Q: What does r2SCAN meta-GGA give for ZnMo2O7 (zinc molybdenum oxide) in P21, no. 4?
A: The elastic shear modulus is 15 GPa and the Young modulus is 33 GPa.

Q: What does derived from AMSET without the carriers' screening of phonons (r2SCAN's bands fitted to HSE06's, with spin-orbit coupling), and from the phonons' Boltzmann equation (r2SCAN) give for pyroxene-type BiGaO3?
A: The p-type zT_max at 600 K with κ_lat extrapolated from 300 K is 0.106.

Task: estimate the r2SCAN meta-GGA result for AgCuZnGeTe4 in I-4, no. 82.
Answer: electronic contribution to the dielectric constant 13.15, lowest zone-center optical phonon frequency 39 cm⁻¹, max. Gamma-point phonon frequency (incl. LO/TO splitting) 223 cm⁻¹ and maximum principal static relative permittivity 15.8

Q: What does DFT (PBEsol) give for the (110) surface of YCo2B2C in I4/mmm (no spin)?
A: The workfunction is 3.8 eV.

Task: estimate the r2SCAN meta-GGA result for Ba4Ce2In2O11 (barium cerium indium oxide) in Pm, no. 6.
Answer: cell volume per atom 17 Å^3/atom

Task: estimate the linear response in r2SCAN result for Cu3SiSe4 in I-42m, no. 121.
Answer: λ 0.29

Task: estimate the GW (G₀W₀@r2SCAN) result for Sb3AsS6 in Pmn21 (start: r²SCAN).
Answer: calculated energy gap 1.6 eV

Task: estimate the the Boltzmann equation for a metal (r2SCAN, scaled by Ziman's formula, with PBEsol's spin-orbit correction) result for Y3P2Te in P-3m1, no. 164.
Answer: phonon-limited electrical resistivity at 77 K from the Ziman formula 2.44 uOhm cm

Task: estimate the r2SCAN meta-GGA result for WGeAs in C2/m, no. 12.
Answer: cell volume per atom 17 Å^3/atom

Q: What does r2SCAN meta-GGA give for the (001) surface of La-Mg-Ir compound LaMg3Ir in P21/m, no. 11?
A: The surface energy is 0.7 J m⁻².

Q: What does r2SCAN, with independent particles give for the Sc-Mg-Cd compound Sc3MgCd4 in P4/mmm, no. 123?
A: The film extinction coefficient at 193 nm is 1.96, the 193 nm refractive index (RI) of the film is 0.76 and the absorber thickness for OD = 3 at λ = 193 nm is 59 nm.

Task: estimate the r2SCAN meta-GGA result for Tl3SiTe3 in P-1, no. 2.
Answer: enthalpy of formation -0.3 eV per atom